{"formula": "sapphire (Al2O3)", "case": "Al-site Re (Re_Al), charge -1, spin 1/2, about C1 symmetry, nucleus: Al with 6 O at 1.81 to 1.99 Å, 3.51 Å from the atom with the most spin", "xc": "DD-PBE0 on HSE06 geometries", "remark": "the isotropic part lacks core polarization", "isotropic ²⁷Al hyperfine coupling a [MHz]": 6.31, "axial ²⁷Al hyperfine coupling b (A∥ = a + 2b) [MHz]": 0.79}